Computed values

γ-InSe (space group R3m), Be atom occupying an In lattice site (site 1 of 2), 1 in 14 by HSE06+D3(BJ) → computed maximum bandgap in the neighbourhood of the Fermi energy 0.587 eV, computed E_LUMO − E_HOMO 0.000 eV [measured: undoped InSe (γ, R3m): band gap 1.29 eV]
Fe4As3PSe4 (space group P1) by HSE06 → computed band gap Eg 1.24 eV